First-principles data

| Crystal | Functional | Remark | Result |
|---|---|---|---|
| tetragonal SrHBr(001)/hexagonal WSe<sub>2</sub>(0001) interface | r2SCAN+rVV10 | - | work of separation W<sub>sep</sub> 0.232 J/m2; shortest interatomic distance across the interface 3.65 angstrom; interface dipole -0.124 eV |
| fcc Pd(111) on monoclinic MgWO<sub>4</sub>(010) | r2SCAN+rVV10 with HSE06 band edges | this method failed a lab check: a barrier's change between two metals on one substrate | n-type Schottky barrier height 1.19 eV; p-type Schottky barrier height 3.62 eV |